According to binary-encounter-Bethe (BEB) theory on Hartree-Fock orbitals with an ωB97M-V threshold, gaseous TaBr4 (name: tantalum tetrabromide) (remark: not checked against measurements; Hartree-Fock's electronic state may differ from DFT's) has a ⟨σ$_{ion}$ v⟩ for Maxwellian electrons at kT_e = 2 eV of 6.3e-16 m³/s, a ⟨σ$_{ion}$ v⟩ for Maxwellian electrons at kT_e = 3 eV of 4.7e-15 m³/s, a ⟨σ$_{ion}$ v⟩ for Maxwellian electrons at kT_e = 5 eV of 3e-14 m³/s and a ⟨σ$_{ion}$ v⟩ for Maxwellian electrons at kT_e = 10 eV of 1.5e-13 m³/s.
According to CCSD(T)//ωB97X-D3(BJ), gaseous WSF4 (name: tetrafluorosulfidotungsten) (remark: not checked against measurements) has an ionisation energy (vertical) of 11.90 eV, an IP_ad of 11.22 eV, a VEA of 1.86 eV, an electron affinity (adiabatic) of 2.35 eV and an anion vertical detachment energy of 2.79 eV.
At the r2SCAN with a full core hole level, an O atom (neighbours Ga at 1.90 Å (which has 4 O), Zn at 1.99 Å (4 O), Zn at 2.19 Å (5 O), In at 2.25 Å (6 O)) in melt-quenched amorphous InGaZnO$_4$ (quench rate 3 K/ps) (quenched sample no. 2, free of defects, convolved with a 1 eV broadening function, energies calibrated on the observed peak of ZnO) (remark: not checked against measurements; a learned potential made the glass) shows an O K-edge absorption cross section at the 1st of 2 peaks of 1.07 Mb and an O K-edge XAS peak cross-section (peak 2 of 2) of 1.07 Mb.
At the r2SCAN+rVV10 level, pseudomorphic Zn on clean TaC(100) (1 ML coverage) shows a Φ of 4.59 eV, a shortest adlayer–C(substrate) interatomic distance, first adlayer of 2.12 Å, a Bader atomic charge averaged over the first layer of 0.11 e and an absolute Hirshfeld spin moment per atom of the top layer of 0.00 μ_B.
According to LAK, K$_2$Hg$_7$ in No. 164 (r²SCAN geometry) has an a-axis ρ₀λ figure of merit in the constant-mean-free-path approximation of 27.6 ×10⁻¹⁶ Ω m², a product of bulk resistivity and electron mean free path for current along c, with constant mean free path of 25.9 ×10⁻¹⁶ Ω m² and a resistivity × mean free path (constant MFP, based on direction-averaged conductivity) of 27.1 ×10⁻¹⁶ Ω m².
At the LAK level, Lu2Pt in Pnma (r2SCAN structure, axes b < a < c) shows a Sharvin conductance per unit area through the (111) plane of 0.355 ×10¹⁵ S/m².
At the r2SCAN+rVV10 level, the Wulff shape of polar orthorhombic (Pca21) ZrO2 (polar axis c, with water at a chemical potential of -1.5 eV from a free molecule's energy at 0 K, built from the faces (001), (010), (011), (100), (101), (110), (111)) (remark: not checked against measurements) shows an area share of the (101) faces of 5 %.
According to HSE, Fe$_{In}$ in zinc-blende indium(III) arsenide (remark: this method missed its lab check) has a maximum stable charge state of 0.00 e and a lower end of the stable charge-state range of -1 e.
According to r2SCAN+rVV10, the etch step *RhCl + *Cl → RhCl2(g) (the Rh is an adatom, and takes Cl from the terrace) on Rh(111) with its terrace covered by 1.0 Cl per nm² (0.99 nm² surface cell) (remark: not checked against measurements; r2SCAN+rVV10's magnetism here may be an artefact; the open-shell product is less sure) has an overall reaction energy to the desorbed products of 4.37 eV and a desorption energy (E$_{des}$) of the gas-phase product of 4.56 eV.
At the r²SCAN level, InGaZnO4 (R3m) with Sn on 11.1% of the Zn sites (1.4×10²¹ cm⁻³) (crystal with Ga and Zn in separate layers, periodic array of neutral dopants, at the undoped r2SCAN lattice, no spin-orbit coupling) (remark: not checked against measurements; its carriers just fill a band of the ordered array, and might be free in a random alloy) shows a doping-induced shift of the lowest level of the split conduction band edge of -0.320 eV, a spectral weight of the lowest level of the split conduction band edge of 90 %, a shift with doping of the next-to-lowest level of the split conduction band minimum (CBM) of 1.676 eV and a spectral weight (split conduction band edge, 2nd-lowest level) of 9 %.
At the r²SCAN level, Hf$_{0.5}$Zr$_{0.5}$O$_2$:(Ga,Nb) in the polar Pca2₁ phase, on 12.5% and 12.5% of cation sites respectively (fully relaxed Hf$_{12}$Zr$_{12}$Ga$_4$Nb$_4$O$_{64}$ supercell, one special quasi-random structure) (remark: not checked against measurements; the polar phase is strongly distorted) shows a mean high-frequency relative permittivity of 4.92.
At the HSE level, a Si atom (bonded to 4 O at 1.59 to 1.61 Å; 1.4 Å into the amorphous SiO2 from the Si/SiO2 interface at the channel's lower face) in a stack of Al-doped HfO$_2$/SiO$_2$/Si(001) (remark: one small model of the interface) shows a Si IAO charge (ground state) of 1.84 e.
According to DD-RSH-CAM, Pb$_{C}$ in β-silicon carbide has a d$_{NN}$(Pb–Si) at q = +3 of 2.41 Å, a distance of the Pb atom from the lattice site, charge +3 of 0.01 Å, a d$_{NN}$(Pb–Si) at q = +2 of 2.35 Å, a distance of the Pb atom from the lattice site, charge +2 of 0.05 Å, a d$_{NN}$(Pb–Si) at q = +1 of 2.32 Å and a distance of the Pb atom from the lattice site, charge +1 of 0.06 Å.
According to HSE06 ΔSCF, a Si atom (bonded to 3 O at 1.62 to 1.64 Å and 1 Si at 2.43 Å; 1.8 Å from the defect's centre; 0.6 Å into the Si from the interface) at a Si vacancy (charge +1; spin moment 1 μB; 1.0 Å into the Si from the interface) in a stack of SiO$_2$ on (110)-oriented Si (remark: atoms' shifts narrowly missed their lab check; one small model of the interface; the mean of any spin-split line; atoms move off their sites; the frozen core made Si's shifts 12% too large in test molecules) has a ΔE$_B$(Si 2p) relative to the same atom in the defect-free system of 2.51 eV.
According to scalar-relativistic r2SCAN, the Ni–Sb pair (neutral atoms, isolated) (sign convention: + for a positive Sb end, state: lowest found) has a dipole moment at R = 0.3 Å of -0.64 D, a dipole moment at R = 0.35 Å of 0.98 D, a dipole moment at R = 0.4 Å of 0.34 D, a dipole moment at R = 0.45 Å of -0.39 D, a dipole moment at R = 0.5 Å of -0.88 D and a dipole moment at R = 0.6 Å of -1.40 D.
According to rev-vdW-DF2//r2SCAN+rVV10, the etch step (*O)Si(OH)3 + H2O(g) + NH3(g) → *OH + NH3(g) + Si(OH)4(g) (H2O breaking the last Si-O back bond, with NH3 as the proton's relay; once the site has reacted with 1 H2O) on hydroxylated α-quartz SiO$_2$(0001) (9.7 geminal silanols/nm²) (1.44 nm² surface cell) (remark: r2SCAN+rVV10 missed its lab check on barriers) has a reaction barrier measured from the adsorbed initial state of 0.93 eV and an energy of the transition state with respect to the infinitely separated reactants of -0.35 eV.
At the HSE level, HfO$_2$ in the tetragonal P42/nmc structure with In replacing 6.25% of the cations, charge-balanced by vacancies on 1.56% of the O sites (fully relaxed Hf$_{30}$In$_2$O$_{63}$ supercell, one special quasi-random structure) (remark: not checked against measurements; the tetragonal cell is distorted, and is tetragonal only on average) shows a minimum pseudocubic lattice parameter of 5.071 Å, a b$_{pc}$ (a$_{pc}$ ≤ b$_{pc}$ ≤ c$_{pc}$) of 5.094 Å and a largest of the three pseudocubic cell lengths of 5.195 Å.
At the B3LYP-D4/C-PCM level, the second intermediate in the aqueous cleavage of the Si-N bond of Si(OSiH3)2(OH)-NHSiH3 (a cluster model of silicon oxynitride) by HF (3 further explicit waters, etchant at 1 mol/L, associative path; at this point: adduct) shows a Si–N_LG distance (LG: leaving group) of 1.960 Å, a new Si–F bond length of 1.715 Å and an angle between the newly formed bond and the leaving-group bond of 178 deg.
At the HSE06-D3//r2SCAN+rVV10 level, AlCl3 adsorbed on Ge(111)-(1×1)-Cl with monolayer Cl termination of the top Ge atoms (coverage 0.80 per nm², intact) (remark: not checked against measurements) shows an adsorption energy relative to ½ Al$_2$Cl$_6$ of 0.27 eV.
According to r²SCAN, Pd$_{Nb}$ in Nb (niobium metal) in No. 229 has a ΔV$_{rel}$, 216-site supercell of -4.2 Å^3, a minimum interatomic distance between the defect atom and Nb of 2.87 Å and a Bader charge on the Pd point-defect atom of -1.38 e.
According to HSE06//r2SCAN+rVV10, initially bare wurtzite ZnO(10-10), after replacing 3.0 O per nm² by 2 Br each (1.34 nm² cell) (remark: a rebuilt layer, which a real surface needn't reach) has a valence band maximum of the slab relative to vacuum of -7.45 eV and a conduction band minimum of the slab relative to vacuum of -4.78 eV.
According to PBEsol ΔSCF on r2SCAN+rVV10 geometries, a surface Cu atom (bonded to 9 Cu, and to Si of the adsorbate; level with the adsorbate-free surface's top heavy atom; one of 2 alike) beside intact adsorbed SiH3 on Cu(111) (clean surface) (at a coverage of 1.14/nm²) (remark: its lab check passed, but had no case like this) has a Cu 2p3/2 binding energy (referenced to the Fermi level, calibrated to one measured line) of 932.84 eV and a Cu 2p3/2 binding energy shift relative to the substrate peak of 0.03 eV.
According to PW6B95-D3(BJ)//ωB97X-D3(BJ), the gas-phase oxidative addition Mo(CH2CHCH2)Cp(CO) + Si2H6 → Mo(CH2CHCH2)(SiH3)2Cp(CO) (remark: the same calculation in ωB97M-V missed its lab check on activation energies; part of the path wasn't followed, so the barrier may be higher) has a H(TS) − ΣH(isolated starting reactants) at 298 K for step 1 of 2 on the singlet path of -16.0 kJ mol⁻¹.
According to r2SCAN-D4//rev-vdW-DF2, gaseous WCl4S in the saturated vapor over solid W4Cl16S4 (P21/c molecular crystal with 2 formula units in the primitive unit cell) (remark: the same calculation in rev-vdW-DF2 missed its lab check on differences between like compounds; melting and decomposition are ignored) has a gas-phase mole fraction at the 1 Torr saturation temperature of 1.